Calculated properties

Formula, Space group, System, Theory, Remark, Result
amorphous InGaZnO4 with 6.9 OH/nm², -, "band of the Zn-O stretch of O bonded to two Ga and two Zn (mixed with the Zn-C stretch of CH2 bonded to C and Zn; one mode per cell) at the reacting site after the step O-H* + ZnEt2 → O-ZnEt* + C2H6, 1.2 nm² supercell", PBEsol, "not checked against measurements; one small patch, and a learned potential made the glass; the product may have lower forms; rough, from few k-points", "infrared intensity (per cell, summed over both in-plane directions) 92 km/mol"
interstitial hydrogen in amorphous indium tin zinc oxide (In:Sn:Zn = 3:1:2), -, "N = 145 atoms, sample 6", r2SCAN, a learned potential made the glass; not checked against measurements, "mean energy over all O sites, relative to the most stable form found (charge +1) 0.69 eV; standard deviation of the energy over all O sites (charge +1) 0.32 eV"
monoclinic ZrO2, P21/c, "Mg on Zr's site next to N on O's site, charge 0, at a 3-fold site of O, C1 symmetry, local vibrational mode: the only one, mainly a stretch of O-N", r2SCAN, -, share of the mode's kinetic energy (on the defect's N) 0.56; share of the mode's kinetic energy (on an O 1.38 Å from the defect's N) 0.44
"(0001) face of wurtzite-structure ZnO after hydroxylation, carrying 5.6 OH bridges per nm²", -, "C atom (in C4H10AlO; bonded to 3 H and C; one of 2 alike) of the adsorbed product of the step O-H* + AlMe2(OiPr) → O-AlMe(OiPr)* + CH4, 0.92 nm⁻² coverage", HSE06 ΔSCF on r2SCAN+rVV10 geometries, not checked against measurements; the slab has an unscreened polarization field; the product may have lower forms, core-level C 1s binding-energy shift (relative to C bonded to 3 H and C in gaseous AlMe2(OiPr)) -1.95 eV